First-principles data

Within PBEsol, BaAuH₃ [R3m, rhombohedral] is found to have a cell volume per atom of 15.3 Å^3/atom.
CsNbF3 [Pm-3m] was studied in SevenNet-l3i5 (machine-learned potential), where its cell volume per atom equals 18.1 Å^3/atom.
Nb₂Pb [I4/mmm, tetragonal] was studied in vdW-DF3-opt1, where its cell volume per atom equals 19.5 Å^3/atom.
Within r2SCAN-L, NaRhSe₂ [R-3m, rhombohedral] is found to have a cell volume per atom of 20.4 Å^3/atom.